Calculated properties

Pt6AuSn (P4/mmm), V_Pt^0 center (next to 2 Au, 8 Pt and 2 Sn), relative to the pure elements, supercell of 32 atoms; HSE06 (remark: doubtful: it includes the strain energy of another functional's geometry); defect formation enthalpy ΔH_f 0.83 eV
CaAu2In (10-10) (P63/mmc), t_film = 12.2 Å; PBEsol; surface energy 1.10 J/m2
Hf4TaSe10 (P-3m1), As_Se center (site 1 of 5), 1/40 substitution; MGGAC; density of states within about 0.4 eV of the Fermi energy 0.207 states/eV per atom
WNi2 (10-10) (P6/mmm), t_film = 3.5 Å; HSE06; magnetic moment per atom 0.75 Bohr magnetons per atom
BaCaAu2 (P4/mmm), Sr substituting for Ca, 1 in 8; r2SCAN; density of states within about 0.4 eV of the Fermi energy 0.652 states/eV per atom
CsGaSe2 (C2), neutral Ga vacancy (site 2 of 2), 32-atom cell; r2SCAN; total spin moment per cell 1 μ_B; maximum atom-resolved spin moment 0.169 μ_B
FeCo3Pd3 (100) (Imm2), t_film = 5.3 Å; PBEsol; magnetic moment per atom 1.37 Bohr magnetons per atom
La2Ni2AsP (11-20) (P-6m2), t_film = 6.1 Å; PBEsol (remark: doubtful: the gap is so narrow that the bands may be crossed or inverted); calculated direct gap E_g,dir 0.118 eV
HfNb4N5 (I4/m), (100) surface, 3.5 Å film; PBEsol+DMFT; maximum PM-phase persistent d-shell moment 0.067 μ_B; largest equal-time local magnetic moment of any d shell 1.565 μ_B; mass enhancement m*/m 1.058
NbPd5Al (P4/mmm); optB88-vdW; density of states within about 0.4 eV of the Fermi energy 0.522 states/eV per atom
Co2Ni (001) (I41/amd), t_film = 20.7 Å; MEAM (force field); surface energy 1.95 J/m2
Sc4NiCu3 (110) (P4/mmm), t_film = 9.0 Å; r2SCAN; surface energy 1.38 J/m2